1. Hf2SnSb3 (hafnium tin antimonide) [P-4m2, no. 115]: DFT (PBEsol) lowest zone-center optical phonon frequency (negative if imaginary) 65.86 cm^-1
2. HfZrSbN [P-6m2, no. 187]: hybrid DFT (HSE06) DOS near EF (about ±0.2 eV) 0.341 states/eV per atom
3. LiLuC2O6 [R-3, no. 148]: SevenNet-0 (machine-learned potential) E_f -2.21 eV per atom
4. ordered Ca0.25Sr0.75S [P4/mmm, no. 123]: DFT (PBEsol) E_f -2.20 eV per atom
5. PbSnSSe [P2/m, no. 10], under uniaxial strain of -1% in the [100] direction: PET-OMat-S (machine-learned potential) lowest zone-center optical phonon frequency (negative if imaginary) -64.52 cm^-1
6. Ca2AlSi (calcium aluminum silicide) [Amm2, no. 38]: hybrid DFT (HSE06) (remark: doubtful: it includes the strain energy of another functional's geometry) E_f -0.43 eV per atom
7. ordered Cd0.5Hg0.5Se0.25Te0.75 [P3m1, no. 156]: PET-OMat-S (machine-learned potential) (remark: without LO-TO splitting) highest Γ-point phonon frequency 169 cm^-1
8. Cs2LiInF6 [P-3m1]: r2SCAN+D3(BJ) E_f -3.01 eV per atom